DFT results

crystal	symmetry	case	functional	remark	IP [eV]	measured
3R-GaSe	-	nanosheet, N = 2 layers	r²SCAN	-	5.7	GaSe (phase not stated): ionisation energy 5.4 eV
zircon-type ZrSiO4(110) surface	-	film 9.3 angstroms in thickness	HSE06@PBE	-	9.1	-
GaInPAs(010) surface	Cm	film 4.1 angstroms in thickness	PBE	-	5.2	-
ordered Ga0.6Al0.4As(11-20) surface	R3m	film 8.0 angstroms in thickness	PBEsol	-	5.1	-
CsCl	-	(110)-cut slab, around 14 Å in thickness	r2SCAN+D4	-	5.7	-
strontianite (SrCO3)	Pnma	(001) face, film 8.4 angstroms in thickness	PBEsol+D3(BJ)	-	4.1	-
MoSSe	-	nanosheet	PBEsol	doubtful	6.0	-
AlSe	C2/m	sheet, 1 layer	r2SCAN+D3(BJ)	-	5.3	-
ordered Sc0.5Al0.5N(001) surface	I41/amd	film 6.3 angstroms in thickness	PBEsol	-	3.8	-
In2Te2S	Cm	(010) surface, 6.4 Å film	PBE	-	5.3	-
Bi2MnTe4	R-3m	nanosheet, layer count 1	r2SCAN+rVV10	-	5.0	-
ilmenite-type LiTaO3	R-3	(11-20) surface, 10.5 Å film	HSE06@PBE	-	8.2	-